Calculated properties

α-cristobalite SiO2(101) with 4.9 single silanols per nm², C atom (in C2H7GaN; bonded to 2 H, C and Ga) of the adsorbed product of the step O-GaEt2* + NH3 → O-GaEt(NH2)* + C2H6 (earlier: GaEt3 binds at O-H and loses Et as C2H6), coverage 0.61 per nm²; r2SCAN+rVV10 (remark: the product may have lower forms); r(C-H): 1.09 Å; length of the C–C bond: 1.53 Å; r(C-Ga): 1.95 Å; z coordinate relative to the highest non-hydrogen atom of the slab without adsorbate: 2.2 Å